Simulation summary

Task: estimate the DFT-PBEsol result for Ag5Au3 (I-4m2).
Answer: D(E) averaged from about 0.2 eV below to about 0.2 eV above EF 0.236 states/eV per atom, G_VRH 35.71 GPa, Hill-averaged Young's modulus 98.67 GPa, elastic tensor component C11 164.6 GPa, elastic tensor component C12 126.7 GPa and elastic tensor component C13 125.4 GPa

Task: estimate the DFT-PBEsol result for LaYPdCu (F-43m).
Answer: lowest optical phonon frequency at Γ (imaginary shown as negative) 53.38 cm^-1

Q: What does vdW-DF-C09 give for the (110) facet of Al7Ag3 (C2/m) (film 8.7 angstroms in thickness) (remark: doubtful: it includes the strain energy of another functional's geometry)?
A: The E_surf is 1.2 J m⁻².

Q: What does BLYP give for a neutral O vacancy (1-fold site) in BaScV2O8 (P-3m1) (36-atom cell)?
A: The D(E) averaged from about 0.4 eV below to about 0.4 eV above EF is 0.457 states/eV per atom, the spin polarization P close to the Fermi level is -11.05 %, the net spin magnetic moment per cell is 0.694 μB and the maximum spin magnetic moment on a single atom is 0.132 μB.

Q: What does MACE-MPA-0+D3(BJ) (machine-learned potential) give for the (11-20) surface of CdTiTeO6 (P312) (10.3 Å film)?
A: The E_surf is 1.2 J m⁻².

Task: estimate the v2-sregTM result for a (100) film of NbPd (about 9 Å thick (on the ordered crystal's own axes), with Ta for the outermost Nb).
Answer: D(E) averaged from about 0.2 eV below to about 0.2 eV above EF 0.962 states/eV per atom

Task: estimate the DFT (LDA) result for LiNa3H4Se4 (P2) (remark: doubtful: it includes the strain energy of another functional's geometry).
Answer: enthalpy of mixing ΔH_mix from the Ama2 end members LiHSe and NaHSe 15.94 meV atom⁻¹

Q: What does PET-OMat-S (machine-learned potential) give for Sn3CdSe4 (R-3m)?
A: The lowest optical phonon frequency at Γ (imaginary shown as negative) is 14.12 cm^-1.

Task: estimate the DFT-r2SCAN result for IrInO4 (I41md).
Answer: D(E) averaged from about 0.4 eV below to about 0.4 eV above EF 0.537 states/eV per atom

Task: estimate the PET-OMat-S (machine-learned potential) result for Na4Cd4P2BiSb (Pm).
Answer: volume 26 A^3/atom

Q: What does optPBE-vdW give for Cr substituting for Bi in Bi2Si3O9 (P63/m) (1 in 4)?
A: The substitution energy is 0.2 eV.

Task: estimate the r2SCAN0 result for a neutral Cr-on-Mn antisite (CrMn) in Cr2MnSe4 (Fd-3m) (28-atom supercell).
Answer: computed largest Eg near the Fermi energy 0.732 eV, computed ε(lowest unoccupied) − ε(highest occupied) 0.000 eV, net spin magnetic moment per cell 43 μB and maximum spin magnetic moment on a single atom 4.494 μB

Q: What does DFT-HSE06 give for the (110) facet of ZnLiKTe2 (C2/m) (film 8.3 angstroms in thickness)?
A: The computed bandgap is 2.8 eV.

Task: estimate the sX-LDA result for Sn2Pb3S3Se2 (I4mm).
Answer: computed bandgap 0.3 eV

Task: estimate the DFT-HSE06 result for a neutral Ti monovacancy (VTi) in RhTi3Hf2 (R-3m) (24-atom supercell).
Answer: D(E) averaged from about 0.4 eV below to about 0.4 eV above EF 0.940 states/eV per atom

Q: What does DFT (LDA) give for Pt-site Co (CoPt) in PtY2Si3 (P6/mmm) (1 in every 4 substituted)?
A: The D(E) averaged from about 0.4 eV below to about 0.4 eV above EF is 0.372 states/eV per atom.